orthorhombic Sr<sub>3</sub>In<sub>4</sub>Sn<sub>4</sub> (Immm, no. 71)
functional: r2SCAN meta-GGA
states at the Fermi level per eV per atom of its element (Sr 4d): 0.25
states at the Fermi level per eV per atom of its element (In 5s): 0.14
states at the Fermi level per eV per atom of its element (In 5p): 0.25
states at the Fermi level per eV per atom of its element (Sn 5s): 0.072
states at the Fermi level per eV per atom of its element (Sn 5p): 0.29

Pb2B2S5 (P41212)
functional: r2SCAN with spin–orbit coupling
valence spin splitting: 10 meV
valence spin splitting coefficient α: 0.11 eV Å
conduction spin splitting: 64 meV
conduction spin splitting coefficient α: 0.28 eV Å

tetragonal CaPd<sub>4</sub> (I4/m, no. 87)
functional: r2SCAN meta-GGA
reflectance (450 nm): 52 %
reflectance (550 nm): 54 %
reflectance (633 nm): 55 %
reflectance (650 nm): 56 %

KGdSe2 (R-3m)
functional: r2SCAN+rVV10 shifted to the HSE06 gap
refractive index at 589 nm (across c): 2.52
refractive index at 589 nm (along c): 2.33